## Th2Cu2Sn (space group Cmmm)
the Boltzmann equation for a metal (on r²SCAN's electron-phonon coupling, with PBEsol's spin-orbit correction) results
electron MFP at 300 K (r²SCAN, incl. SOC correction if any): 3.1 nm
phonon-limited electrical resistivity at 300 K (r2SCAN, including any spin-orbit correction): 55.33 uOhm cm
r2SCAN resistivity of a square wire of width 8 nm at 300 K, including any spin-orbit correction: 52.7 uOhm cm
τ_Drude (300 K, r2SCAN, SOC-corrected where applicable): 7.2 fs
resistivity anisotropy ρ_max/ρ_min: 1.55
phonon contribution to the resistivity at T = 300 K along the best-conducting axis: 42.36 uOhm cm

## Mg3SeS2 (space group P-3m1, trigonal), temperature: 300
r²SCAN+rVV10 results
r2SCAN Boltzmann-transport lattice thermal conductivity κl along the best-conducting direction at 300 K: 6.58 W/mK
isotopically pure average lattice thermal conductivity at 300 K (r2SCAN, BTE): 6.48 W/mK
4ph scattering rate Γ_4ph normalised by the total rate for heat-carrying modes at 300 K (BTE with r2SCAN force constants): 11.0 %
r2SCAN BTE mean free path Λ50 at 50% thermal conductivity accumulation at 300 K: 15.1 nm
κL along a at 300 K (BTE, r2SCAN): 6.58 W/mK
κ_lat,b (300 K, BTE, r2SCAN): 6.58 W/mK

## Tl3Sr2Li (space group Cm, monoclinic)
DFT-r2SCAN results
formation energy: -0.4 eV per atom

## Al4C2SeS (space group P3m1, trigonal)
G0W0 with the Bethe-Salpeter equation (from r²SCAN) results
lowest direct excitonic transition energy from G₀W₀ and the Bethe–Salpeter equation: 4.20 eV
computed exciton binding energy Eb accounted for in the optical band gap: 0.26 eV

## Ga4Sc4Y5 (space group I4/m, tetragonal)
DFT-r2SCAN results
shear elastic modulus: 23 GPa
elastic modulus (E): 60 GPa

## Bi2Te3-type In2Te3 (space group R-3m)
r²SCAN+rVV10 results
bulk modulus K: 35 GPa

## ZnBeGe2As4 (space group I-4, tetragonal)
DFT-r2SCAN results
volumetric mass density: 5.10 g/cm^3
E_hull (compound itself excluded from the hull): 9 meV atom⁻¹
cohesive energy per atom: 3.29 eV per atom

## Mn3Pt12Ga (space group Im-3m)
DFT-r2SCAN results
formation energy: -0.5 eV per atom

## Al2MnSi (space group P4_2/mnm, tetragonal)
DFT-r2SCAN results
total magnetic moment per atom: 0.0 μB/atom

## Ca3PbSe4 (space group Pmmm)
phonons at Γ and the response to a field (r²SCAN+rVV10) results
AMSET input static dielectric constant ε0: 18.5
effective polar phonon frequency in energy units: 24 meV

## PtLi (space group P-6m2, hexagonal)
r²SCAN+rVV10 results
total magnetic moment per atom: 0.0 μB/atom

## Mn7P6O24 (space group P-1, triclinic)
r²SCAN+U results
remark: the magnetic order is undecided
maximum local magnetic moment: 4.32 μ_B
magnetization: 0.57 T
ferromagnetic stabilization energy relative to the lowest competing magnetic order: -1 meV per magnetic atom